wet-etch step in which HF in water breaks the Si-Cl bond of SiH$_{3}$-Cl, microsolvated by 3 extra waters, 1 mol/L etchant, associative route
functional: PBE0-D3(BJ)/SMD//B3LYP-D4
remark: this method missed its lab check
ΔG‡(25 °C, largest rise from reactants or any earlier minimum): 26.8 kJ mol⁻¹
log10(k$_{Eyring}$/s⁻¹) per bond at 25 °C with 1 mol/L etchant: 8.1

Ge, pair made of interstitial F and a monovacancy (F$_{\mathrm{i}}$–v$_{\mathrm{Ge}}$), most stable geometry for each charge state
functional: HSE06
ΔE^f (q = +1, E$_{F}$ = E$_{v}$, hydrostatic, ΔV/V$_{0}$ = -1.5%): -22 meV
ΔE^f (q = +1, E$_{F}$ = E$_{v}$, hydrostatic, ΔV/V$_{0}$ = +1.5%): 4 meV
strain-induced shift in formation energy for the lowest-energy defect orientation, uniaxial stress along [110], -1% strain, q = +1, E$_{F}$ = E$_{VBM}$: -48 meV
strain-induced shift in formation energy for the lowest-energy defect orientation, uniaxial stress along [110], +1% strain, q = +1, E$_{F}$ = E$_{VBM}$: -7 meV